Calculated properties

Task: estimate the DFT-HSE06 result for Ca4Zn3HgAs4 (P1).
Answer: mixing energy relative to CaZnAs and CaHgAs in the C2/m structure -8.533 meV/atom

Q: What does DFT (LDA) give for Ca$_{4}$ZnHg$_{3}$As$_{4}$ (P1) (remark: doubtful: it includes the strain energy of another functional's geometry)?
A: The mixing energy relative to CaZnAs and CaHgAs in the C2/m structure is -7.727 meV/atom.